DFT results

Task: estimate the DD-PBE0 on HSE06 geometries result for the P_Si–Cl_C complex in 4H-CSi (4H, charge state -1, S = 1/2, hexagonal C and quasi-cubic Si sites, approximately C1 symmetry).
Answer: net spin on all the C atoms 0.29 electrons, net spin on all the Cl atoms 0.02 electrons, net spin on all the P atoms 0.00 electrons and net spin on all the Si atoms 0.68 electrons